First-principles data

We ran r2SCAN on a (010)-oriented surface of orthorhombic barium bromate [Fdd2] and found that its ionisation energy is 7.6 eV.